Computed values

compound; case; method; remark; Bader charge on O in the ground state [e]; net Bader charge of the core-ionized oxygen atom, core-hole charge included [e]
a-SiO2 with OH coverage of 4.1 nm⁻²; "surface O atom (bonded to Si, and to Si of the adsorbate; 0.4 Å below the adsorbate-free surface's top heavy atom) beside the adsorbed product of the step O-SiMe2(NMe2)* + H2O → O-SiMe2(OH)* + HNMe2 (earlier: SiMe2(NMe2)2 binds at O-H and loses NMe2 as HNMe2), coverage 0.69 per nm²"; r2SCAN on r2SCAN+rVV10 geometries; "one small patch, and a learned potential made the glass; the surface is metastable, as it has a lower form; the product may have lower forms"; -1.63; -0.90